DFT results

Task: estimate the TASK on r2SCAN geometries result for cubic ZnS (F-43m) doped with In on 1.56% of the Zn sites (4.0×10²⁰ cm⁻³) (neutral dopants in a periodic supercell, undoped r2SCAN lattice parameters, without SOC) (remark: not checked against measurements).
Answer: mag. moment/dopant 1 Bohr magnetons, spin magnetic moment at the In site 0.21 Bohr magnetons and spin moment on the atoms adjacent to In 0.36 Bohr magnetons

Task: estimate the HSE06 on r2SCAN geometries result for titanium-doped α-Ga2O3 (R-3c), 6.25% Ga-site substitution, 2.6×10²¹ cm⁻³ (dopants neutral and periodically arranged, cell fixed at undoped r2SCAN, Wyckoff site symmetry 1, no SOC) (remark: not checked against measurements; another form is close in energy, and other methods may prefer it).
Answer: mag. moment/dopant 1 Bohr magnetons, spin magnetic moment at the Ti site 0.89 Bohr magnetons and spin moment on the atoms adjacent to Ti -0.01 Bohr magnetons

Task: estimate the TASK on r2SCAN+rVV10 geometries result for 2H-stacked WS2 (P63/mmc) in which iodine substitutes for 1% of the sulfur atoms (impurity density 3.7×10²⁰ cm⁻³) (bulk layered compound, periodic impurities in the neutral charge state, lattice vectors from r2SCAN+rVV10 before doping, SOC off) (remark: not checked against measurements; its carriers are neither clearly free nor bound).
Answer: mag. moment/dopant 0.84 Bohr magnetons, spin magnetic moment at the I site 0.05 Bohr magnetons and spin moment on the atoms adjacent to I 0.49 Bohr magnetons

Q: What does TASK on r2SCAN geometries give for rutile GeO2 (P42/mnm) with Ta on 4.17% of the Ge sites (1.5×10²¹ cm⁻³) (periodic array of neutral dopants, at the undoped r2SCAN lattice, no spin-orbit coupling) (remark: not checked against measurements)?
A: The mag. moment/dopant is 1 Bohr magnetons, the spin magnetic moment at the Ta site is 0.75 Bohr magnetons and the spin moment on the atoms adjacent to Ta is -0.12 Bohr magnetons.

Task: estimate the LAK on r2SCAN geometries result for BP (F-43m) with O replacing 1.56% of the P atoms (6.7×10²⁰ cm⁻³) (neutral dopants in a periodic supercell, lattice constants fixed at the undoped r2SCAN values, 3m site symmetry, without SOC) (remark: not checked against measurements).
Answer: mag. moment/dopant 1 Bohr magnetons, spin magnetic moment at the O site 0.04 Bohr magnetons and spin moment on the atoms adjacent to O 0.33 Bohr magnetons

Task: estimate the TASK on r2SCAN geometries result for GaN (P63mc) at a doping level of 2.7×10²¹ cm⁻³ (6.25% substitution of Ga by Ti) (neutral-dopant supercell, cell held at the pristine r2SCAN lattice, mirror-only site symmetry, spin-orbit coupling omitted) (remark: not checked against measurements; another form is close in energy, and other methods may prefer it; dopant states pin the Fermi level, so the carrier count is an estimate).
Answer: mag. moment/dopant 0.95 Bohr magnetons, spin magnetic moment at the Ti site 0.81 Bohr magnetons and spin moment on the atoms adjacent to Ti -0.08 Bohr magnetons

Q: What does LAK on r2SCAN geometries give for hexagonal SiC (4H, P6₃mc) with 1.3×10²¹ V atoms/cm³ occupying 2.78% of the Si positions (neutral dopant in a periodic supercell, quasi-cubic site with 4 C neighbors, undoped r2SCAN lattice parameters, Cs site symmetry, without SOC) (remark: not checked against measurements; another form is close in energy, and other methods may prefer it)?
A: The mag. moment/dopant is 1 Bohr magnetons, the spin magnetic moment at the V site is 0.99 Bohr magnetons and the spin moment on the atoms adjacent to V is -0.09 Bohr magnetons.

Task: estimate the r2SCAN on r2SCAN+rVV10 geometries result for nitrogen-doped γ-InSe, R3m, with N substituting for 3.12% of the Se atoms (5.3×10²⁰ /cm³) (layered bulk, ordered neutral dopant array, 3m site with 3 nearest In in its layer's upper half along z, undoped-host r2SCAN+rVV10 cell, no SOC) (remark: not checked against measurements; another form is close in energy, and other methods may prefer it; its carriers are neither clearly free nor bound).
Answer: mag. moment/dopant 0.95 Bohr magnetons, spin magnetic moment at the N site 0.38 Bohr magnetons and spin moment on the atoms adjacent to N -0.01 Bohr magnetons

Task: estimate the TASK on r2SCAN geometries result for AlN (P63mc) at a doping level of 1.3×10²¹ cm⁻³ (2.78% substitution of N by Te) (neutral-dopant supercell, cell held at the pristine r2SCAN lattice, mirror-only site symmetry, spin-orbit coupling omitted) (remark: not checked against measurements).
Answer: mag. moment/dopant 1 Bohr magnetons, spin magnetic moment at the Te site 0.00 Bohr magnetons and spin moment on the atoms adjacent to Te 0.16 Bohr magnetons

Q: What does r2SCAN give for ZnO (P63mc) at a doping level of 1.2×10²¹ cm⁻³ (2.78% substitution of Zn by Tl) (neutral dopants in a periodic supercell, undoped r2SCAN lattice parameters, without SOC) (remark: not checked against measurements; its carriers are neither clearly free nor bound)?
A: The mag. moment/dopant is 0.46 Bohr magnetons, the spin magnetic moment at the Tl site is 0.11 Bohr magnetons and the spin moment on the atoms adjacent to Tl is 0.21 Bohr magnetons.

Q: What does TASK on r2SCAN geometries give for Tl-doped 3C-SiC (F-43m, 7.6×10²⁰ cm⁻³, 1.56% of C sites substituted) (neutral dopants in a periodic supercell, undoped r2SCAN lattice parameters, without SOC) (remark: not checked against measurements)?
A: The mag. moment/dopant is 1.02 Bohr magnetons, the spin magnetic moment at the Tl site is 0.23 Bohr magnetons and the spin moment on the atoms adjacent to Tl is 0.19 Bohr magnetons.

Task: estimate the LAK on r2SCAN+rVV10 geometries result for F-doped 2H-MoS2 (P63/mmc, 6.25% of S sites substituted, 2.3×10²¹ cm⁻³) (bulk layered material, dopants in the neutral charge state, periodically repeated, pristine-host r2SCAN+rVV10 cell, Cs (m) point symmetry at the dopant site, without SOC) (remark: not checked against measurements; another form is close in energy, and other methods may prefer it).
Answer: mag. moment/dopant 1 Bohr magnetons, spin magnetic moment at the F site 0.05 Bohr magnetons and spin moment on the atoms adjacent to F 0.98 Bohr magnetons

Q: What does TASK on r2SCAN geometries give for 4H-SiC (P63mc) doped with 3.8×10²⁰ cm⁻³ In (0.781% of the C sublattice) (periodic supercell, dopant charge state q = 0, h site next to 4 Si, undoped r2SCAN cell parameters, site point group 3m, SOC not included) (remark: not checked against measurements; another form is close in energy, and other methods may prefer it)?
A: The mag. moment/dopant is 1 Bohr magnetons, the spin magnetic moment at the In site is 0.27 Bohr magnetons and the spin moment on the atoms adjacent to In is 0.19 Bohr magnetons.